| Formula | Space group | System | Theory | Remark | Result |
|---|---|---|---|---|---|
| amorphous Si3N4 with 4.3 NH2 and 4.3 NH per nm² | - | band of the antisymmetric N-H stretch of NH2 bonded to Si (the lower in wavenumber of 2 such; 2 modes per cell), 1.2 nm² cell | DFT-PBEsol | one small patch, and a learned potential made the glass | mean bond distance of the stretching bonds 1.024 Å |
| ZrO2 (polar orthorhombic Pca2₁) doped with Sb on 12.5% of the cation sublattice and charge-balanced by vacancies on 3.12% of O sites | - | stress-free, one quasi-random Zr28Sb4O62 cell, uniform polarization reversal with the polar and spacer layers swapping roles | DFT-r2SCAN | not checked against measurements | activation barrier for ferroelectric switching 39.0 meV per formula unit; energy difference between the reversed and initial states at fixed dopant positions 35.1 meV per formula unit; Ps = ΔP/2 along the c axis 35.7 μC/cm² |
| Ge_In in free-standing monolayer InSe | - | - | r2SCAN+rVV10 | not checked against measurements | formation energy when neutral (from diamond-structure Ge and solid In) 1.82 eV |
| monoclinic hafnium dioxide | P21/c | bromine substituting for oxygen (BrO), on the O site with 3 Hf neighbours at a mean 2.08 Å, net spin 0 μB at charge +1 and 1 μB at charge 0 | DD-r2SCAN | such values missed their lab check | E_rel (q = +1, from the q = 0 geometry) 1.06 eV; HR factor, q = +1, starting at the q = 0 geometry 28; ħω_eff, charge state q = +1, along the +1/0 configuration coordinate 32 meV; ħω_eff, charge state q = 0, along the +1/0 configuration coordinate 29 meV |